First-principles data

Q: What does DFT-PBEsol give for TaV<sub>7</sub>Cr<sub>2</sub>Mn<sub>2</sub> in #107?
A: The density of states within about 0.4 eV of the Fermi energy is 0.883 states/eV per atom and the alloy formation enthalpy from the P4/mmm parent compounds V<sub>4</sub>CrMn and Ta<sub>4</sub>CrMn is 19.89 meV atom⁻¹.

Task: estimate the AM05 result for a silicon substitutional on aluminum in MgLa<sub>2</sub>Al in #123 (1 in 8).
Answer: density of states within about 0.4 eV of the Fermi energy 0.881 states/eV per atom

Q: What does DFT-PBEsol give for Mg substituting for Sc in ScRhAu2 in P4/mmm (1 in 8)?
A: The density of states within about 0.4 eV of the Fermi energy is 0.185 states/eV per atom.

Q: What does DFT-HSE06 give for Sr<sub>4</sub>In<sub>2</sub>Au<sub>6</sub>SnGe<sub>7</sub> in #121?
A: The density of states within about 0.4 eV of the Fermi energy is 0.236 states/eV per atom and the alloy formation enthalpy from the P-4m2 parent compounds Sr<sub>2</sub>InAu<sub>3</sub>Sn<sub>4</sub> and Sr<sub>2</sub>InAu<sub>3</sub>Ge<sub>4</sub> is -1.280 meV atom⁻¹.

Task: estimate the MS-B86bl result for a neutral gold vacancy defect (site 1 of 3) in La<sub>2</sub>Au<sub>4</sub>Al<sub>3</sub>Si in #115 (30-atom cell).
Answer: density of states within about 0.4 eV of the Fermi energy 0.499 states/eV per atom

Task: estimate the r2SCAN+D3(BJ) result for TaNi<sub>2</sub>Te<sub>2</sub> in #62.
Answer: density of states within about 0.4 eV of the Fermi energy 0.466 states/eV per atom

Task: estimate the DFT-HSE06 result for TiTaC<sub>2</sub> in #141.
Answer: density of states within about 0.4 eV of the Fermi energy 0.219 states/eV per atom

Q: What does DFT-r2SCAN give for Pt<sub>4</sub>GeSi in #123?
A: The density of states within about 0.4 eV of the Fermi energy is 0.256 states/eV per atom.